Calculated properties

Crystal & Space group & Method & c$_{V}$(298 K) [J g⁻¹ K⁻¹] \\
\hline
defect chalcopyrite HgAl$_{2}$S$_{4}$ & - & DFT-r2SCAN & 0.394 \\
MgGaAlS4 & I-4 & DFT-r2SCAN & 0.604 \\
perovskite RbVF$_{3}$ & - & r2SCAN+U & 0.572 \\
BiMnO(PO$_{4}$) & #14 & r2SCAN+U & 0.384 \\